DFT results

gaseous PtF2 | ωB97M(2)//PBE0-D3(BJ) (remark: spin-orbit coupling is treated only roughly) | EBS − ET (broken-symmetry singlet vs triplet): 34.9 kJ/mol
gaseous NiCl2(NH2Me) | ωB97M(2)//PBE0-D3(BJ) | EBS − ET (broken-symmetry singlet vs triplet): 21.8 kJ/mol
gaseous [WF5]2 | ωB97M(2)//PBE0-D3(BJ) (remark: a ground state's spin is unsure) | EBS − ET (broken-symmetry singlet vs triplet): 0.6 kJ/mol
gaseous ZrBr2 | r2SCAN-D4//PBE0-D3(BJ) (remark: a ground state's spin is unsure) | EBS − ET (broken-symmetry singlet vs triplet): 16.7 kJ/mol
gaseous ReF5 | ωB97M(2)//PBE0-D3(BJ) | EBS − ET (broken-symmetry singlet vs triplet): 33.7 kJ/mol
gaseous NiHBr | ωB97M-V//PBE0-D3(BJ) (remark: the program warned about an electronic state) | EBS − ET (broken-symmetry singlet vs triplet): 48.7 kJ/mol
gaseous Fe(PF3)4 | ωB97M-V//PBE0-D3(BJ) | EBS − ET (broken-symmetry singlet vs triplet): 41.0 kJ/mol
gaseous NiCl2(NMe3) | ωB97M(2)//PBE0-D3(BJ) | EBS − ET (broken-symmetry singlet vs triplet): 27.3 kJ/mol
gaseous PtCl4 | ωB97M(2)//PBE0-D3(BJ) | EBS − ET (broken-symmetry singlet vs triplet): 9.8 kJ/mol
gaseous Ni(MeCp)2 | ωB97M(2)//PBE0-D3(BJ) | EBS − ET (broken-symmetry singlet vs triplet): 23.8 kJ/mol
gaseous MoHF3 | ωB97M(2)//PBE0-D3(BJ) | EBS − ET (broken-symmetry singlet vs triplet): 38.3 kJ/mol
gaseous RhF | PBE0-D3(BJ) (remark: spin-orbit coupling is treated only roughly) | EBS − ET (broken-symmetry singlet vs triplet): 19.2 kJ/mol
gaseous IrHBr2 | PBE0-D3(BJ) | EBS − ET (broken-symmetry singlet vs triplet): 20.5 kJ/mol
gaseous MoHBr3 | r2SCAN-D4//PBE0-D3(BJ) | EBS − ET (broken-symmetry singlet vs triplet): 37.6 kJ/mol
gaseous RhF5 | r2SCAN-D4//PBE0-D3(BJ) | energy of the broken-symmetry singlet relative to the triplet: 22.7 kJ/mol | energy of the quintet relative to the triplet: 16.5 kJ/mol
gaseous NiO | ωB97M-V//PBE0-D3(BJ) | energy of the broken-symmetry singlet relative to the triplet: 42.1 kJ/mol
gaseous CrBr4 | ωB97M-V//PBE0-D3(BJ) | EBS − ET (broken-symmetry singlet vs triplet): 60.5 kJ/mol
gaseous Fe(allyl)2 | ωB97M(2)//PBE0-D3(BJ) | EBS − ET (broken-symmetry singlet vs triplet): 49.7 kJ/mol